Computed values

[r2SCAN+rVV10] Zr(0001)/β-YF3-structured YF3(001) interface: interface spacing = 1.83 angstrom
[r2SCAN+rVV10] Cu(001) on Ca-ended CaSnO3(010) (orthorhombic perovskite structure): interface spacing = 2.21 angstrom
[r2SCAN+rVV10] NiAl(110)/BaO-ended cubic perovskite-structured BaZrO3(001) interface: interface spacing = 2.72 angstrom
[r2SCAN+rVV10] Mg(0001)/rock salt-structured HfC(110) interface: interface spacing = 2.09 angstrom
[r2SCAN+rVV10] TiAl(101) on Al2O3(11−20) (corundum structure): interface spacing = 1.66 angstrom
[r2SCAN+rVV10] Cr(110)/rutile-structured MgF2(101) interface: interface spacing = 1.92 angstrom
[r2SCAN+rVV10] Rh(001)/Pb-ended tetragonal perovskite-structured PbTiO3(100) interface: interface spacing = 2.23 angstrom
[r2SCAN+rVV10] Re(0001)/orthorhombic perovskite-structured LaInO3(010) interface: interface spacing = 1.99 angstrom
[r2SCAN+rVV10] Ni(001)/orthorhombic perovskite-structured SrSnO3(001) interface: interface spacing = 1.02 angstrom
[r2SCAN+rVV10] Re(0001)/Ti-ended tetragonal perovskite-structured PbTiO3(100) interface: interface spacing = 2.14 angstrom
[r2SCAN+rVV10] RuAl(110)/rhombohedral perovskite-structured LaAlO3(11−20) interface: interface spacing = 1.61 angstrom
[r2SCAN+rVV10] Ta(110)/olivine-structured BeAl2O4(100) interface: interface spacing = 2.04 angstrom
[r2SCAN+rVV10] Ir(001) on ZnGa2O4(001) (spinel structure): interface spacing = 1.78 angstrom
[r2SCAN+rVV10] Pd(111) on TiO2(110) (brookite structure): interface spacing = 1.93 angstrom
[r2SCAN+rVV10] Rh(001)/HfO2(210) (polar orthorhombic hafnia type) interface: interface spacing = 1.67 angstrom
[r2SCAN+rVV10] Rh(001)/wurtzite-structured BeO(11−20) interface: interface spacing = 2.14 angstrom
[r2SCAN+rVV10] Pt(001)/paratellurite-structured TeO2(101) interface: interface spacing = 2.03 angstrom
[r2SCAN+rVV10] Re(0001)/spinel-structured MgGa2O4(001) interface: interface spacing = 2.31 angstrom
[r2SCAN+rVV10] Rh(001) on ZrSiO4(101) (zircon structure): interface spacing = 2.03 angstrom
[r2SCAN+rVV10] Mo(110)/B-type pentoxide-structured Nb2O5(100) interface: interface spacing = 1.39 angstrom
[r2SCAN+rVV10] Pd(111)/lithium niobate-structured LiTaO3(10−10) interface: interface spacing = 1.91 angstrom
[r2SCAN+rVV10] Os(0001)/lithium niobate-structured LiTaO3(10−10) interface: interface spacing = 2.13 angstrom
[r2SCAN+rVV10] Ni(001) on SiO2(110) (rutile structure): interface spacing = 1.80 angstrom
[r2SCAN+rVV10] TiN(001)/olivine-structured Mg2SiO4(100) interface: interface spacing = 2.10 angstrom